{"formula": "hexagonal CsTlSe", "sg": "P63mc", "xc": "HSE06", "calculated band gap [eV]": 2.11}